formula & space group & theory & result \\
\hline
CrScK$_{2}$F$_{6}$ & Fm$\bar{3}$m & r2SCAN+U & formation energy per atom -3.18 eV/atom \\
FeCs$_{3}$Cl$_{4}$F$_{2}$ & P4/mmm & r2SCAN+U+rVV10 & formation energy per atom -2.21 eV/atom \\
pyrite-type PtP$_{2}$ & - & PBE & bulk modulus B$_{0}$ 176 GPa \\
half-Heusler IrHfSb & - & HSE06 & theoretical smallest direct gap 1.64 eV \\
CoNbGe & F$\bar{4}$3m & PBE0 & theoretical smallest direct gap 2.67 eV; density 8.31 g/cm3 \\
Zr2NiGa8 & P4/mmm & r2SCAN & formation energy per atom -0.45 eV/atom \\
Hf$_{6}$SiAs$_{2}$ & P$\bar{6}$2m & r2SCAN & magnetic moment per atom 0.00 Bohr magnetons per atom \\
ordered CaSe$_{0.5}$S$_{0.5}$ & R$\bar{3}$m & r2SCAN+rVV10 & mean atomic volume 24.3 Å³/atom \\
CoCuLiF$_{6}$ & Cmmm & r2SCAN+U & maximum local magnetic moment 3.08 μB; magnetisation μ$_{0M}$ 0.00 T; ferromagnetic stabilization energy relative to the lowest competing magnetic order -11 meV per magnetic atom \\
BeFe$_{3}$Ti$_{2}$ & P6$_{3}$/mmc & r2SCAN & density 6.12 g/cm3; decomposition energy (negative if stable) 21 meV/atom; cohesive energy per atom 4.75 eV/atom; N(E$_{F}$) 0.58 per eV per atom \\
FeMg$_{2}$RaH$_{8}$ & P$\bar{3}$m1 & r2SCAN & mean atomic volume 10.7 Å³/atom \\
Ti$_{2}$CsOTe$_{2}$ & P4/mmm & a learned potential, at 300 K with vibrations, on a structure that the potential relaxed and DFT didn't & MLIP atomic volume at 300 K with phonon contributions 24.86 Å³/atom \\